DFT results

When substitutional indium on the lithium site in hexagonal LiPt₂Sn intermetallic in P6₃/mmc (1 out of 8) is calculated with SCAN, the near-Fermi-level density of states (DOS, window half-width ≈ 0.4 eV) is 0.396 states/eV per atom.

When a neutral indium-on-gallium antisite in rhombohedral ordered In₀.₅Ga₀.₂₅Al₀.₂₅Sb in R3m (32-atom cell, chemical potentials of the pure elements) is calculated with GGA-PBE (remark: doubtful: it includes the strain energy of another functional's geometry), the E_form is 0.18 eV.

When a (001) slab of orthorhombic GdScO₃ (gadolinium scandium oxide) in Pnma (5.4 Å thick) is calculated with GGA-PBEsol, the E_vac − E_VBM is 5.74 eV.

When a (010) slab of monoclinic NiAg₂Cu₂Al₅ intermetallic in Cm (8.2 Å thick) is calculated with GGA-PBE (remark: doubtful: it includes the strain energy of another functional's geometry), the surface energy σ is 1.17 J m-2.

We ran PBE+D3(BJ) on substitutional lead on the indium site in rhombohedral ordered In₀.₅GaAl₀.₅O₃ in R3 (1 out of 4) and found that its largest single-site spin moment (m_max) is 0.410 μ_B.

We ran GGA-PBE on a NiAs-type CuSn(101̄0) slab in P6₃/mmc (7.3 Å thick) and found that its surface energy σ is 0.77 J m-2.

We ran WC on BaPbTi2O6 in R3m and found that its computed E_g is 2.29 eV.

We ran PBE+U on Bi substituting for Hf in HfZr2TiO8 in I-4 (1 in 4) and found that its M_tot per cell is 1 μ_B and its largest single-site spin moment (m_max) is 0.169 μ_B.

We ran r²SCAN on a neutral vacancy on the oxygen sublattice in rhombohedral MnO (manganese oxide) in R3̄m (28 atoms per supercell) and found that its M_tot per cell is 0.000 μ_B and its largest single-site spin moment (m_max) is 4.435 μ_B.

When orthorhombic InGaAlAs₃ (indium gallium aluminum arsenide) in Imm2 is calculated with r2SCAN+D3(BJ) (remark: without LO-TO splitting), the highest optical phonon frequency at Γ is 370 cm-1.

We ran PBE+D3 on a (010) slab of monoclinic InGa₅P₆ (indium gallium phosphide) in Cm (17.5 Å thick) and found that its E_vac − E_VBM is 5.22 eV.

When Al6GaBP8 in F-43m is calculated with HSE06@PBE, the computed E_g is 1.89 eV.